[transition-state theory on optB88-vdW//r2SCAN+rVV10] OH-terminated amorphous HfO2 (6.7 OH nm⁻²), reaction O-H* + GaMe3 → O-GaMe2* + CH4 (GaMe3 = trimethylgallium) at a full inhibitor layer of aniline (bound by aniline + OH* → C6H6N* + H2O; 4.2 per nm²), less one molecule per cell,, 1.19 nm² supercell, gas pressure 10 Pa (remark: not checked against measurements; one patch of a glass that a learned potential made; with estimated vibrations): Arrhenius activation energy of the reaction from the adsorbed state (250 °C) = 0.51 eV, log10 of the rate constant of the reaction from the adsorbed state in s⁻¹ (250 °C) = 3.7, log10 of the reverse rate constant in s⁻¹ (250 °C) = -7.7, Arrhenius activation energy of desorption of the gaseous product (250 °C) = 0.11 eV, log10 of the rate constant of desorption of the gaseous product in s⁻¹ (250 °C) = 11.6, log10 of the reaction probability per collision (250 °C) = -5.8
[transition-state theory on optB88-vdW//r2SCAN+rVV10] clean TiN(100) surface, reaction [C4H9S]* + LaCp3 → C5H5* + [C4H9S]La(C5H5)2 (LaCp3 = tris(cyclopentadienyl)lanthanum) at a full inhibitor layer of butanethiol (bound by BuSH → C4H9S* + ½ H2; 5.6 per nm²), 1.78 nm² supercell, gas pressure 10 Pa (remark: not checked against measurements; an inhibitor lifts off the surface, over an unknown barrier; from a constrained structure, not a true saddle; the reference layer relaxed to a lower form; with estimated vibrations): Arrhenius activation energy of the reaction from the adsorbed state (250 °C) = 4.68 eV, log10 of the rate constant of the reaction from the adsorbed state in s⁻¹ (250 °C) = -32.4, log10 of the reaction probability per collision (250 °C) = -42.4
[transition-state theory on ωB97M-V//r2SCAN+rVV10] amorphous Al2O3 with 7.2 OH per nm², carrying the product of Ru(chd)(CO)3 → Ru(chd)(CO)2* + CO, reaction Ru(chd)(CO)2* + H2 → Ru(chd)(CO)2(H2) (which leaves the surface), 1.11 nm² cell, gas at 10 Pa (remark: not checked against measurements; one patch of a glass that a learned potential made; the saddle may be that of another motion; the slab has a lower form): Arrhenius activation energy of the reaction from the adsorbed state (250 °C) = 0.75 eV, log10 of the rate constant of the reaction from the adsorbed state in s⁻¹ (250 °C) = 5.2, log10 of the reverse rate constant in s⁻¹ (250 °C) = 7.1, log10 of the reaction probability per collision (250 °C) = -7.7
[transition-state theory on rev-vdW-DF2//r2SCAN+rVV10] clean copper (111) surface, reaction [C4H3S]* + Ru(tmm)(CO)3 → [C4H3S]Ru(tmm)(CO)2* + CO (Ru(tmm)(CO)3 = tricarbonyl(trimethylenemethane)ruthenium) at a full inhibitor layer of thiophene (bound by thiophene → C4H3S* + ½ H2; 4.7 per nm²), 1.48 nm² supercell, gas pressure 10 Pa (remark: not checked against measurements; a higher saddle may lie on the way; from a constrained structure, not a true saddle; other bonds change too; the constraint may raise the top; with estimated vibrations): Arrhenius activation energy of the reaction from the adsorbed state (250 °C) = 2.25 eV, log10 of the rate constant of the reaction from the adsorbed state in s⁻¹ (250 °C) = -9.1, log10 of the reaction probability per collision (250 °C) = -23.4
[transition-state theory on optB88-vdW//r2SCAN+rVV10] hydroxylated α-cristobalite SiO2(101) (4.9 single silanols/nm²), reaction O-H* + Hf(MeCp)2Me(OMe) → O-Hf(MeCp)2Me* + MeOH (Hf(MeCp)2Me(OMe) = methoxo(methyl)bis(methylcyclopentadienyl)hafnium), 1.63 nm² supercell, gas pressure 10 Pa (remark: r2SCAN+rVV10 missed its lab check on sticking probabilities): Arrhenius activation energy of the reaction from the adsorbed state (250 °C) = 0.28 eV, log10 of the rate constant of the reaction from the adsorbed state in s⁻¹ (250 °C) = 8.1, log10 of the reverse rate constant in s⁻¹ (250 °C) = 4.5, log10 of the reaction probability per collision (250 °C) = -0.2
[transition-state theory on rev-vdW-DF2//r2SCAN+rVV10] amorphous Si3N4 with 4.3 NH2 and 4.3 NH per nm², reaction N-H* + Si(NCO)4 → N-Si(NCO)3* + HNCO, 1.16 nm² cell, gas at 10 Pa (remark: this method missed its lab check on sticking probabilities; its edge-sharing tetrahedra may be unusually reactive; one patch of a glass that a learned potential made; the slab has a lower form): Arrhenius activation energy of the reaction from the adsorbed state (250 °C) = 0.40 eV, log10 of the rate constant of the reaction from the adsorbed state in s⁻¹ (250 °C) = 7.3, log10 of the reverse rate constant in s⁻¹ (250 °C) = 3.0, log10 of the reaction probability per collision (250 °C) = -5.3
[transition-state theory on r2SCAN+rVV10] clean tungsten (110) surface, reaction Hf(NMe2)4 → C8H23HfN4* + H* (by C-H scission; Hf(NMe2)4 = tetrakis(dimethylamido)hafnium) at a full inhibitor layer of phenol (bound by phenol → C6H5O* + ½ H2; 2.7 per nm²), less one molecule per cell,, 1.48 nm² supercell, gas pressure 10 Pa (remark: not checked against measurements; an unconfirmed saddle; its electronic state is in doubt; with estimated vibrations): Arrhenius activation energy of the reaction from the adsorbed state (250 °C) = 0.45 eV, log10 of the prefactor of the reaction from the adsorbed state in s⁻¹ (250 °C) = 8.5, log10 of the rate constant of the reaction from the adsorbed state in s⁻¹ (250 °C) = 4.2
[transition-state theory on optB88-vdW//r2SCAN+rVV10] clean ruthenium (0001) surface, reaction Ru(EtCp)2 → C14H17Ru* + H* (by C-H scission; Ru(EtCp)2 = bis(ethylcyclopentadienyl)ruthenium) at a full inhibitor layer of acetone (bound by acetone → C3H5O* + ½ H2; 4.4 per nm²), less one molecule per cell,, 1.57 nm² supercell, gas pressure 10 Pa (remark: not checked against measurements; an unconfirmed saddle; the inhibitors move aside, over an unknown barrier; with estimated vibrations): Arrhenius activation energy of the reaction from the adsorbed state (250 °C) = 0.70 eV, log10 of the rate constant of the reaction from the adsorbed state in s⁻¹ (250 °C) = 6.1, log10 of the reverse rate constant in s⁻¹ (250 °C) = 9.7, log10 of the reaction probability per collision (250 °C) = -0.3